| Compound | Symmetry | Functional | Hole eff. mass (directional harmonic avg.) [m_e] |
|---|---|---|---|
| HfSiC2 | P3m1 | r²SCAN | 1.066 |